Computed values

Compound	Space group	Case	Method	Remark	Result
Ga vacancy near the interface between SiO2 and GaN(1-100)	-	1.5 Å into the GaN from interface 2, at a site bonded to 4 N, Fermi level at the VBM of GaN, against α-Ga	HSE06	one site in one model; not converged with the cell's size; a hybrid's energy for a metal is a doubtful reference; not checked against measurements	formation energy (charge -3) 13.31 eV
HfHCpCl2 adsorbed on Hf/N-terminated HfN(100)	-	-	RPBE//rev-vdW-DF2	the same calculation in rev-vdW-DF2 missed its lab check	formation energy (against Hf(s), CH4(g), HCl(g) and H2(g)) 0.77 eV
O vacancy near the interface of nitrided SiO2 on 4H-SiC(11-20)	-	0.6 Å into the amorphous SiO2 from interface 1, at a site bonded to 2 Si, Fermi level at the VBM of 4H-SiC, against O2 molecules	HISS	one site in one model; the defect moves or rebonds away from this site; not checked against measurements	formation energy (charge -2) 15.38 eV
Ru2Al3	I4/mmm	neutral Al vacancy	r2SCAN	not checked against measurements	formation energy (against bulk Al) 3.28 eV
Al(CH2CHCH2)(CH3)/Ni2Al3(10-11) (Al-terminated)	-	-	rev-vdW-DF2	this method missed its lab check	formation energy (against Al(s), CH4(g) and H2(g)) 2.22 eV
C2H5 adsorbed on Mo(110) already carrying 5.3 I adatoms per square nanometre	-	surface cell area 1.12 nm²	rev-vdW-DF2	this method missed its lab check on clean surfaces	formation energy (against CH4(g) and H2(g)) 1.23 eV; change in adsorption energy from the clean surface (positive if weaker) 0.83 eV
interstitial O near the interface of Al2O3 on GaN(0001)	-	3.8 Å into the amorphous Al2O3 from interface 1, the Ga face, (0001), of GaN against Al2O3, bonded to 2 Al + 1 O at charge 0, bonded to 3 Al at charge -2, Fermi level at the VBM of GaN, against O2 molecules	HSE06	one site in one model; not checked against measurements	formation energy (charge 0) 0.64 eV; formation energy (charge -1) 1.99 eV; formation energy (charge -2) 2.69 eV
SiCl3 adsorbed on Si-terminated Mo3Si(110) precovered with 11.8 O per nm²	-	1.35 nm² cell	r²SCAN+rVV10//rev-vdW-DF2	the same calculation in rev-vdW-DF2 missed its lab check on clean surfaces; the surface itself rearranges; the layer has a lower arrangement that the search missed	formation energy (against HCl(g), SiH4(g) and H2(g)) -3.33 eV
interstitial N near the interface of amorphous SiO2 on amorphous InGaZnO4	-	1.8 Å into the amorphous InGaZnO4 from interface 2, bonded to 1 Ga + 2 O at charge +3, bonded to 1 In + 1 O + 1 Si + 1 Zn at charge -1, Fermi level at the VBM of amorphous InGaZnO4, against N2 molecules	r2SCAN	one site in one model; includes a wider rearrangement of the stack; its depth differs with its charge; not checked against measurements	formation energy (charge -1) 5.37 eV
atomic H adsorbed on Al/Rh-terminated RhAl(110) precovered with 11.9 H per nm²	-	1.01 nm² cell	optB88-vdW//rev-vdW-DF2	the same calculation in rev-vdW-DF2 missed its lab check on clean surfaces	formation energy (against H2(g)) -0.05 eV; change in adsorption energy from the clean surface (positive if weaker) 0.38 eV
In on Hf's site near the interface of amorphous HfO2 on amorphous InGaZn4O7	-	2.6 Å into the amorphous HfO2 from interface 1, at a site bonded to 7 O, Fermi level at the VBM of amorphous InGaZn4O7, against tetragonal In and hcp Hf	HISS	one site in one model; a hybrid's energy for a metal is a doubtful reference; not checked against measurements	formation energy (charge +1) 5.88 eV; formation energy (charge 0) 8.02 eV
substitutional F on the O site in amorphous Ga-Zn-O (Ga:Zn = 1:5)	-	site: O, original bonds: Zn 1.82/2.05/2.12/2.18 Å, Fermi level: CBM, reference states: ½F2 and ½O2	HSE06 (relaxed in HSE06)	a learned potential made the glass; not checked against measurements; one site in one model	formation energy (charge +1) -1.04 eV
O_i near the a-Al2O3/a-InGaZnO4 interface	-	5.0 Å from interface 2 in a-Al2O3, bonded to 1 O for q = +2 and to 3 Al for q = -2, EF at the VBM of a-InGaZnO4, relative to O2 molecules	HSE06	one site in one model; not checked against measurements	formation energy (charge 0) 0.77 eV
adsorbed Rh(CH3C(O)CHC(CH2)O)(C2H4)2 on the (100) surface of rhodium	-	-	rev-vdW-DF2	this method missed its lab check; some starts fell apart, so it may be short-lived	formation energy (against Rh(s), CH4(g), H2O(g) and H2(g)) 7.07 eV
vacant In site close to the coherent, pseudomorphic In0.5Ga0.5As/InP(001) interface	-	5.1 Å into the In0.5Ga0.5As from interface 1, at a site bonded to 4 As, Fermi level at the VBM of In0.5Ga0.5As, against tetragonal In	HSE06	one site in one model; the defect moves or rebonds away from this site; a hybrid's energy for a metal is a doubtful reference; not checked against measurements	formation energy (charge +3) 2.79 eV; formation energy (charge +2) 3.07 eV; formation energy (charge 0) 3.64 eV
V_N near the Si2N2O/Si(001) interface	-	0.4 Å from interface 1 on the amorphous Si2N2O side, bonded to 3 Si atoms, EF at the valence-band top of Si, relative to molecular N2	HSE06	one site in one model; not checked against measurements	formation energy (charge +1) 1.08 eV; formation energy (charge 0) 2.80 eV; formation energy (charge -1) 3.79 eV
Ga vacancy near the interface between Al2SiO5 and GaN(0001)	-	GaN side of interface 1, 3.5 Å in, Ga-face GaN(0001) in contact with Al2SiO5, bonded to 4 N, EF at VBM of GaN, against α-Ga	HISS	one site in one model; includes a wider rearrangement of the stack; a hybrid's energy for a metal is a doubtful reference; not checked against measurements	formation energy (charge +1) 5.41 eV
COOH on the (111) face of iridium precovered by N,N′-dimethylacetamidinate at 2.5 per nm²	-	1.61 nm² cell, Me-amd: N,N'-dimethylacetamidinate	r²SCAN+rVV10//rev-vdW-DF2	the same calculation in rev-vdW-DF2 missed its lab check on clean surfaces	formation energy (against H2O(g), CH4(g) and H2(g)) 1.19 eV
F on O's site in amorphous In-Zn oxide (In:Zn = 5:1)	-	mean over 5 sites with 3 In around the defect's anion, Fermi level at the conduction band minimum, against ½F2 and ½O2	HSE06	a learned potential made the glass; not checked against measurements; some sites trap no further electrons	formation energy (charge +1) -1.58 eV
SiBrCl2 bound to the Si-terminated (210) face of HfSi (unit cell with b < c < a)	-	-	RPBE//rev-vdW-DF2	the same calculation in rev-vdW-DF2 missed its lab check; some starts fell apart, so it may be short-lived	formation energy (against HCl(g), SiH4(g), HBr(g) and H2(g)) -3.05 eV
SiH3 on Co/Si-terminated CoSi(100) in the presence of preadsorbed CO (3.4 × 10¹⁴ cm⁻²)	-	surface cell area 1.17 nm²	r²SCAN+rVV10//rev-vdW-DF2	the same calculation in rev-vdW-DF2 missed its lab check on clean surfaces; the slab's lower magnetic state isn't used	formation energy (against SiH4(g) and H2(g)) -1.55 eV; change in adsorption energy from the clean surface (positive if weaker) -0.10 eV
missing Al atom near the interface of an Al2O3 film on Al0.25Ga0.75N(0001)	-	6.0 Å into the Al0.25Ga0.75N from interface 1, the Ga face, (0001), of Al0.25Ga0.75N against Al2O3, at a site bonded to 4 N, Fermi level at the VBM of Al0.25Ga0.75N, against fcc Al	r2SCAN	one site in one model; not checked against measurements	formation energy (charge 0) 9.41 eV; formation energy (charge -1) 10.52 eV; formation energy (charge -2) 12.08 eV; formation energy (charge -3) 14.07 eV
atomic H on Al3Ti(110), Al termination, precovered by 21.4 H per nm²	-	surface cell area 1.4 nm²	optB88-vdW//rev-vdW-DF2	the same calculation in rev-vdW-DF2 missed its lab check on clean surfaces; the surface itself rearranges	formation energy (against H2(g)) 0.06 eV; change in adsorption energy from the clean surface (positive if weaker) 0.20 eV
Ge vacancy near the SiO2/Si0.5Ge0.5(001) interface (Si0.5Ge0.5 strained to Si)	-	6.2 Å from interface 2 into the Si0.5Ge0.5, site bonded to 2 Ge plus 2 Si, EF at Si0.5Ge0.5 valence-band top, chemical potential from Ge	r2SCAN	one site in one model; not checked against measurements	formation energy (charge 0) 3.18 eV
Zr(cyclo[CCHCHCHCH]) adsorbed on Al-terminated D023-ZrAl3(110)	-	-	optB88-vdW//rev-vdW-DF2	the same calculation in rev-vdW-DF2 missed its lab check	formation energy (against Zr(s), CH4(g) and H2(g)) 4.27 eV
H-occupied O vacancy in amorphous In-Sn oxide with In:Sn = 1:1	-	mean over sites, Fermi level at the conduction band minimum, against ½O2 and ½H2	HSE06 (relaxed in HSE06)	a learned potential made the glass; not checked against measurements	formation energy (charge +1) 2.69 eV
SiCl2CH3* on TiSi2(131) (C54 phase, Si/Ti termination, cell with a < b < c)	-	-	r²SCAN+rVV10//rev-vdW-DF2	the same calculation in rev-vdW-DF2 missed its lab check; some starts fell apart, so it may be short-lived	formation energy (against CH4(g), SiH4(g), HCl(g) and H2(g)) -3.46 eV
substitutional indium defect (In_Al) near the interface of bixbyite In2O3(001) capped with amorphous Al2O3	-	1.4 Å into the amorphous Al2O3 from interface 1, at a site bonded to 4 O, Fermi level at the VBM of bixbyite In2O3, against tetragonal In and fcc Al	HSE06	one site in one model; not converged with the cell's size; a hybrid's energy for a metal is a doubtful reference; not checked against measurements	formation energy (charge 0) 4.08 eV
O interstitial near the interfaces of a HfO2/SiO2/Si(001) gate stack	-	0.6 Å into the Si from interface 1, the upper (001) face of Si against SiO2, bonded to 2 Si at charge 0, Fermi level at the VBM of Si, against O2 molecules	r2SCAN	one site in one model; the defect moves or rebonds away from this site; not converged with the cell's size; not checked against measurements	formation energy (charge 0) -4.58 eV
substitutional Hf_Si near the interface of HfO2 with an Si(001) substrate	-	8.1 Å into the Si from interface 2, the lower (001) face of Si against HfO2, at a site bonded to 4 Si, Fermi level at the VBM of Si, against hcp Hf and Si	r2SCAN	one site in one model; not checked against measurements	formation energy (charge 0) 2.33 eV
atomic N adsorbed on Ru(0001) precovered with 3.1 Me-amd per nm²	-	1.59 nm² cell, Me-amd: N,N'-dimethylacetamidinate	optB88-vdW//rev-vdW-DF2	the same calculation in rev-vdW-DF2 missed its lab check on clean surfaces	formation energy (against NH3(g) and H2(g)) -0.28 eV
CH2/NiAl(100) (Al-terminated)	-	-	optB88-vdW//rev-vdW-DF2	the same calculation in rev-vdW-DF2 missed its lab check	formation energy (against CH4(g) and H2(g)) -0.01 eV